| Compound | Space group | System | Theory | Result |
|---|---|---|---|---|
| Rb2NaTa3O9 | P-3m1 | - | PBEsol | lowest Γ-point phonon frequency excluding acoustic modes (imaginary reported as negative) -62.24 cm^-1; ε<sub>∞</sub> (isotropic average) 5.557; static refractive index n(0) averaged over directions 2.357; signed birefringence (n<sub>ε</sub> − n<sub>ω</sub>) -0.002 |
| SrPdSn2Si | I4mm | - | HSE06 | formation energy -0.6 eV atom⁻¹ |
| VFeCoGe | F-43m, #216 | in the VFeCoSi lattice | PBEsol | average nearest-neighbour interatomic distance 2.419 Å; average Ge-site bond length (8 nearest neighbors) 2.419 Å |
| K₂MgGeCl₆ | R3̄, rhombohedral | - | r2SCAN+SOC | orientationally averaged effective hole mass (harmonic average) 2.333 m_e |
| Ga<sub>4</sub>PSb<sub>3</sub> | P3m1, #156 | - | r2SCAN | theoretical energy band gap 0.0 eV |
| InAuSb<sub>2</sub> | P-4m2, #115 | in the InGaSb<sub>2</sub> lattice | HSE06 | theoretical energy band gap 0.0 eV |
| ScGaCO | R-3m | - | mBJ | theoretical E<sub>g</sub> (direct) 1.785 eV |
| Li<sub>2</sub>CdSiSe<sub>2</sub>Te<sub>2</sub> | Fmm2, #42 | - | LDA | volume per atom 25 A^3/atom |
| V4MoW3 | Fmmm | - | PBEsol | density of states within about 0.4 eV of the Fermi energy 0.917 states/eV per atom; isotropic shear modulus μ (Hill approximation) 86.12 GPa; isotropic Young's modulus in the Voigt–Reuss–Hill (VRH) scheme 232.2 GPa; frequency of the highest optical mode at Γ in the computed cell 314.9 cm^-1; energy relative to the composition-weighted average of VMo and VW in their Cmmm forms 0.597 meV per atom; Hill-averaged Poisson ratio 0.348 |
| CdHgSTe | Pmm2, #25 | - | HSE06 | theoretical energy band gap 0.6 eV |
| NaIBr<sub>2</sub> | P6<sub>3</sub>/mmc, #194 | - | LDA | formation energy -1.2 eV atom⁻¹ |
| RhB<sub>2</sub> | Pmmn, #59 | - | PBEsol | volume per atom 9 A^3/atom |